Simulation summary

RPBE//r2SCAN+rVV10 predicts that the etch step (*Si)2(*SiH)SiH + HCl(g) → (*Si)2(*SiH)SiCl + H2(g) (HCl replacing H) on dimer-reconstructed Si(100)-(2×1) surface with each dimer atom capped by one H (surface unit cell of 1.18 nm²) (remark: not checked against measurements) has an adsorption energy before reaction (negative if bound) of 0.14 eV, a reaction energy (from the separated reactants to the separated products) of -0.66 eV, a reaction energy (from the separated reactants to the adsorbed products, before desorption) of -0.63 eV and a desorption energy of the gaseous product of -0.03 eV. RPBE//r2SCAN+rVV10 predicts that the etch step (*O)2Si(OH)2 + H3PO4(g) → (*O)Si(OH)2(OPO(OH)2) + *OH (H3PO4 breaking the Si-O back bond; once the site has reacted with 1 H2O) on amorphous SiO2 with a surface OH concentration of 4.1 × 10¹⁴ cm⁻² (at the Si atom initially coordinated to four O atoms at 1.61, 1.63, 1.63 and 1.63 Å, breaking the 1.63 Å bond, 1.45 nm² supercell) (remark: not checked against measurements; one patch of a glass that a learned potential made; one site of one small amorphous model; the surface is metastable, as it has a lower form) has an adsorption energy before reaction (negative if bound) of -0.37 eV, a reaction energy (from the separated reactants to the product) of 0.05 eV and a reaction energy (from the separated reactants to the product, at the best site found) of -0.09 eV. rev-vdW-DF2//r2SCAN+rVV10 predicts that the etch step HF(g) → F (on 1 W) + H (on 1 O) (HF splitting its H-F bond, starting over W and O) on bare m-WO3(001) surface (surface unit cell of 1.08 nm²) (remark: not checked against measurements) has an adsorption energy before reaction (negative if bound) of -0.69 eV and a reaction energy (from the separated reactants to the product) of -0.32 eV. rev-vdW-DF2//r2SCAN+rVV10 gives the reaction BH3(g) → BH2* + H* (dissociative adsorption) at the two atoms of one dimer (bare Ge and bare Ge) on bare (2×1) surface of three epitaxial Ge layers on Si(001) (surface cell area 2.36 nm²) (remark: not checked against measurements) an adsorption energy before reaction (negative if bound) of -1.16 eV and a reaction energy (from the separated reactants to the product) of -1.16 eV. RPBE//r2SCAN+rVV10 predicts that the reaction Ge2H6(g) → GeH3* + GeH3* (dissociative adsorption; the two halves go to facing atoms of two dimer rows) at whichever two nearby dimer atoms give the lowest path (bare Ge and bare Ge) on adsorbate-free Ge(001)-(2×1) strained biaxially by −1.5% in the surface plane (surface cell area 2.48 nm²) (remark: not checked against measurements) has an adsorption energy before reaction (negative if bound) of 0.14 eV, a reaction energy (from the separated reactants to the product) of -0.55 eV and a reaction energy (from the separated reactants to the product, at the best site found) of -1.01 eV. ωB97M-V//r2SCAN+rVV10 gives the reaction O-SiMe2(NMe2)* + H2O → O-SiMe2(OH)* + HNMe2 (co-reactant's ligand exchange; following O-H* + SiMe2(NMe2)2 → O-SiMe2(NMe2)* + HNMe2; the grafted Si is bonded to one O of the surface) on monoclinic HfO2(-111) with hydroxyl coverages of 2.3 OH/nm² (terminal) and 2.3 OH/nm² (bridging) (surface cell area 1.31 nm²) (remark: not checked against measurements) an adsorption energy before reaction (negative if bound) of -1.26 eV, a reaction energy (from the separated reactants to the separated products) of 0.54 eV, a reaction energy (from the separated reactants to the separated products, at the best site found) of -0.54 eV, a reaction energy (from the separated reactants to the adsorbed products, before desorption) of -1.05 eV and a desorption energy of the gaseous product of 1.59 eV. HSE06-D3(BJ)//r2SCAN+rVV10 gives the reaction Mg(C5H5)2(g) → MgC5H5* + C5H5* (dissociative adsorption; MgC5H5 goes to the Ga atom and C5H5 to the N atom) at two top atoms that surface each other across a trough (bare Ga and bare N) on clean GaN (11-20) facet (surface cell area 1.14 nm²) (remark: not checked against measurements) an adsorption energy before reaction (negative if bound) of -2.11 eV.